At the r2SCAN meta-GGA level, Hg2K3Cl2F5 in I4/mmm shows an electron effective mass of 0.53 m_0.

According to r²SCAN+rVV10, InSe3 in P1 has an electron effective mass of 0.42 m_0.

At the r²SCAN+rVV10 level, NaGeVSe3 in P21/m shows an electron effective mass of 5.10 m_0.

At the r²SCAN+rVV10 level, Cd3MgTe4 in I-42m shows an electron effective mass of 0.14 m_0.

According to r²SCAN+rVV10, C26H28CdN4O8 in P-1 has an electron effective mass of 24.00 m_0.

According to r2SCAN meta-GGA, Sn2Sr3Ba in Pmc21 has an electron effective mass of 0.22 m_0.

At the r2SCAN meta-GGA level, Na2HPO3 in P21/c shows an electron effective mass of 1.80 m_0.

According to r²SCAN+rVV10, C5H9NO2 in P212121 has an electron effective mass of 5.60 m_0.